DFT results

We ran r²SCAN+rVV10 on triclinic Hf₄NbMoSe₆Te₆ (P1, no. 1) and found that its DOS near E_F (about ±0.4 eV) is 0.320 states/eV per atom, its spin polarisation of the electronic states near the Fermi level is 5.55 % and its max. atomic spin moment m_s is 1.045 Bohr magnetons.